DFT results

Task: estimate the DFT-r2SCAN result for Sc2B2O in P63/mmc.
Answer: work of adhesion to Mg(0001) by r2SCAN 1.99 J/m² and wetting ratio with Mg(0001) by r2SCAN 1.63

Task: estimate the DFT-r2SCAN result for Sc3AlO in Pm-3m (partner: Mg(0001)).
Answer: work of adhesion to Mg(0001) by r2SCAN 1.93 J/m²

Q: What does DFT-r2SCAN give for TiNbNH in P3m1?
A: The work of adhesion to Mg(0001) by r2SCAN is 3.17 J/m².

Task: estimate the DFT-r2SCAN result for Hf3ZnN in Pm-3m (partner: Mg(0001)).
Answer: work of adhesion to Mg(0001) by r2SCAN 2.09 J/m²

Task: estimate the DFT-r2SCAN result for V6C5 in P3112.
Answer: work of adhesion to Mg(0001) by r2SCAN 1.77 J/m², energy of the interface with Mg(0001) by r2SCAN 0.87 J/m² and wetting ratio with Mg(0001) by r2SCAN 1.45

Q: What does DFT-r2SCAN give for LuB3 in Pmma (partner: Mg(0001))?
A: The work of adhesion to Mg(0001) by r2SCAN is 1.54 J/m² and the wetting ratio with Mg(0001) by r2SCAN is 1.26.

Q: What does DFT-r2SCAN give for Y3NiAl3Si2 in P-62m (partner: Mg(0001), face: (1 1 1))?
A: The work of adhesion to Mg(0001) by r2SCAN is 1.62 J/m².

Task: estimate the DFT-r2SCAN result for Ba3ThN2Br in R3m (partner: Mg(0001)).
Answer: work of adhesion to Mg(0001) by r2SCAN 1.31 J/m²

Q: What does DFT-r2SCAN give for LiC6 in P6/mmm (partner: Mg(0001))?
A: The work of adhesion to Mg(0001) by r2SCAN is 0.97 J/m² and the wetting ratio with Mg(0001) by r2SCAN is 0.79.

Q: What does DFT-r2SCAN give for Ti2SiC in R-3m (partner: Mg(0001))?
A: The work of adhesion to Mg(0001) by r2SCAN is 2.78 J/m².

Q: What does DFT-r2SCAN give for ThNi2RuBe2 in Cmmm (partner: Mg(0001))?
A: The work of adhesion to Mg(0001) by r2SCAN is 2.12 J/m² and the wetting ratio with Mg(0001) by r2SCAN is 1.73.

Task: estimate the DFT-r2SCAN result for ZrBeSi in P63/mmc (partner: Mg(0001)).
Answer: work of adhesion to Mg(0001) by r2SCAN 2.18 J/m² and wetting ratio with Mg(0001) by r2SCAN 1.79

Task: estimate the DFT-r2SCAN result for Y2B2O in R-3m (partner: Mg(0001)).
Answer: work of adhesion to Mg(0001) by r2SCAN 1.71 J/m²

Task: estimate the DFT-r2SCAN result for Mg2Pd2Si in C2/c.
Answer: work of adhesion to Mg(0001) by r2SCAN 1.94 J/m² and wetting ratio with Mg(0001) by r2SCAN 1.59

Task: estimate the DFT-r2SCAN result for Ti2AlN in P4/nmm.
Answer: work of adhesion to Mg(0001) by r2SCAN 1.45 J/m²